| Formula | Symmetry | Theory | Softest optical mode frequency at q = 0 (negative if unstable) [cm-1] |
|---|---|---|---|
| Ca₂CuLa | #99 | PBEsol | 77.00 |